Calculated properties

Compound, System, Method, Remark, "Hf 4f7/2 binding energy (referenced to the vacuum level of the adsorbate-free surface, calibrated to one measured line) [eV]"
monoclinic HfO2(-111) hydroxylated to 2.3 bridged and 2.3 terminal OH groups/nm², "Hf atom (in Cl3Hf; bonded to 3 Cl, and to 3 O of the surface) of reacted HfCl4 (split into Cl3Hf (on Hf and O) and Cl (on Hf)), adsorbate coverage of 0.76 per nm²", PBEsol ΔSCF on r2SCAN+rVV10 geometries, "its lab check passed, but had no case like this; its calibration, in a metal, may not carry over; other products may be lower; less sure for a transition metal in a compound", 21.52